| compound | space group | method | result |
|---|---|---|---|
| NiAs-type PtBi | - | r2SCAN+rVV10 | formation energy -0.27 eV per atom |
| Cu | Fm-3m | r2SCAN | magnetic moment 0.00 μB per atom |
| LaIn3 | Pm-3m | r2SCAN+rVV10 | volume 26.6 Å³ per atom |
| Al1 Ca1 La1 O4 | I4mm | PET-MAD, Reuss's bound at 300 K (on a structure that the potential relaxed and DFT didn't) | Reuss bulk modulus at 300 K by a learned potential 144 GPa |
| B1 F4 K1 | Cmcm | r2SCAN+rVV10 | lowest optical vibration at Γ 13 cm⁻¹; highest vibration at Γ, with the longitudinal shift 1159 cm⁻¹ |
| SrNiO2 | Cmcm | r2SCAN+U+rVV10 | theoretical band gap 1.06 eV |
| Br9 O1 P1 | P2<sub>1</sub>/m | an independent-particle absorption spectrum (r2SCAN+D4, shifted to HSE06's gap) | electronic permittivity by independent particles 4.11; long-wave birefringence by independent particles 0.587; long-wave refractive index by independent particles 2.03; Abbe number 7.4; theoretical height of the onset of absorption above the band gap 0.11 eV |
| Al4 Ga2 O9 | P-3c1 | r2SCAN | volume 8.9 Å³ per atom |
| Al1 Ga6 | R-3m | r2SCAN+rVV10 | theoretical band gap 0.00 eV |
| Ag1 Cs1 O6 P2 | C2 | r2SCAN | volume 17.9 Å³ per atom |
| Bi2 Rh2 Sr1 | I4/mmm | r2SCAN | highest vibration at Γ, without the longitudinal shift 170 cm⁻¹; lowest optical vibration 28 cm⁻¹; frequency of Sr in step with its own copies 78 cm⁻¹ |
| Cd1 Mo1 Zr2 | P4/mmm | r2SCAN+rVV10 | formation energy -0.12 eV per atom |